First-principles data

cyclic C(CC)CCHCHCHCH adsorbed on the Mo(111) surface by r2SCAN+rVV10//rev-vdW-DF2 (remark: the same calculation in rev-vdW-DF2 missed its lab check) → formation energy with CH4(g) and H2(g) as reference states 7.97 eV
gaseous TeH(tBu), name: (tert-butyl)hydridotellurium by ωB97X-D3(BJ) → Hirshfeld charge on Te 0.01 e, Hirshfeld charge on the terminal H atom bonded to the central Te -0.01 e, t-butyl Hirshfeld charge 0.00 e
single gas-phase pair of neutral V and La atoms, spin treatment: unrestricted, state: lowest found by scalar-relativistic MP2 (remark: unlike r2SCAN's) → net unpaired electron count at an internuclear distance of 1.3 Å 2, net unpaired electron count at an internuclear distance of 2 Å 0.00
the gas-phase reaction HfCl4 + cyclo[OSiH2OSiH2OSiH2OSiH2] → Hf(OSiH2OSiH2OSiH2OSiH2Cl)Cl3, second reactant: a molecular model of a siloxane ring of four Si; surface modeled: silica by transition-state theory with Eckart tunneling on ωB97M-V//ωB97X-D3(BJ) (remark: not checked against measurements; another of the model's groups binds in the highest saddle, which may lie too low) → log10(k∞/cm³ molecule⁻¹ s⁻¹) at 100 °C -19.5, log10(k∞/cm³ molecule⁻¹ s⁻¹) at 200 °C -18.7, log10(k∞/cm³ molecule⁻¹ s⁻¹) at 300 °C -18.1, log10(k∞/cm³ molecule⁻¹ s⁻¹) at 400 °C -17.7
oxygen vacancy complexed with hydrogen in the vicinity of the interface of amorphous Al2O3 with bixbyite-type In2O3(001), 0.1 Å deep in a-Al2O3, measured from interface 1 by HISS (remark: one site in one model; a nearby site is lower; a lower state of another sort isn't counted; a lower structure may be missing; the passivant doesn't stay bonded at the defect; not checked against measurements) → passivation energy E_pass relative to H2 molecules at EF = E_VBM + Eg/2 of bixbyite In2O3 (< 0 if exothermic) -1.95 eV
octafluorocyclobutane adsorbed on bare Si0.5Ge0.5(100), with buckled dimers (p(2×2)), coverage 0.82 per nm², intact by r2SCAN+rVV10 (remark: one random arrangement of the alloy) → min. nonbonded d(F···Si), F in adsorbate, Si in surface 3.34 Å
bare Cu2O(111), reaction HfCl4 → HfCl3* + Cl* (dissociative adsorption), 1.24 nm² cell by rev-vdW-DF2//r2SCAN+rVV10 (remark: r2SCAN+rVV10 missed its lab check on barriers; the reference surface relaxed to a lower form) → Ea (relative to the adsorbed state) 0.19 eV, ETS relative to separated reactants -2.52 eV, ΔE‡_rev 0.21 eV, energetic span of the reaction path (largest rise from any state to a later one) 0.19 eV
hexagonal Al3CaPd2 (space group P6/mmm, #191), at the r2SCAN equilibrium geometry by LAK + Boltzmann transport with a constant relaxation time (remark: the same calculation in r2SCAN missed its lab check on Hall coefficients for a constant mean free path; a component's sign depends on the scattering that is assumed) → normal Hall coefficient at 295 K (low field along a, negative for n-type conduction) -0.250 ×10⁻¹⁰ m³/C, ordinary Hall resistivity per unit field ρH/B at 295 K for weak B along c (negative for electron-like conduction) -2.25 ×10⁻¹⁰ m³/C, ordinary Hall coefficient R0 in the weak-field limit at 295 K, averaged over directions (negative for electron-like carriers) -0.916 ×10⁻¹⁰ m³/C
gaseous PH2Br⁻, doublet, anion of: bromophosphine by ωB97X-D3(BJ) → harmonic frequency ω_1 (of 6 modes, lowest first) 140 cm^-1, harmonic frequency ω_2 (of 6 modes, lowest first) 340 cm^-1, harmonic frequency ω_3 (of 6 modes, lowest first) 398 cm^-1, harmonic frequency ω_4 (of 6 modes, lowest first) 1121 cm^-1, harmonic frequency ω_5 (of 6 modes, lowest first) 2430 cm^-1, harmonic frequency ω_6 (of 6 modes, lowest first) 2437 cm^-1
amorphous In-Ga-Zn oxide (In:Ga:Zn = 1:3:6), O atom (neighbours Ga at 1.83 Å (which has 4 O), Zn at 1.89 Å (4 O), Zn at 1.95 Å (4 O)), defect-free, quenched sample 2, 1 eV broadening, energy scale calibrated to ZnO's measured peak by r2SCAN with a full core hole (remark: such values missed their lab check; a learned potential made the glass) → photon energy at which the O K-edge absorption cross section first reaches 0.25 Mb 532.37 eV, center of gravity of the O K-edge absorption from 528 to 548 eV 538.70 eV, X-ray absorption peak energy Ep (O K edge, 1st of 3 peaks) 534.1 eV, O K-edge NEXAFS peak energy (2nd peak out of 3) 538.0 eV, O K-edge XANES peak position (peak 3 of 3) 547.0 eV
gas-phase dissociative ionization e⁻ + Ru(allyl)Cl(CO)3 → Ru(allyl)Cl(CO)2 + CO⁺ + 2 e⁻ by ωB97M-V//ωB97X-D3(BJ) (remark: not checked against measurements) → thermodynamic threshold (T = 0 K) 15.67 eV
reaction 20 CuAl2(s) + [Al(N(CH3)2)3]2(g) → 4 Al4C3(s) + 20 CuAl(s) + 6 AlN(s) + 18 H2(g) by rev-vdW-DF2 (remark: this method missed its lab check, putting depositions too far uphill) → electronic reaction energy ΔEr -13.67 eV, thermodynamic driving force as ΔG of reaction at 200 °C, each gas at 1 bar -25.61 eV, thermodynamic driving force as ΔG of reaction at 300 °C, each gas at 1 bar -27.24 eV, thermodynamic driving force as ΔG of reaction at 400 °C, each gas at 1 bar -28.90 eV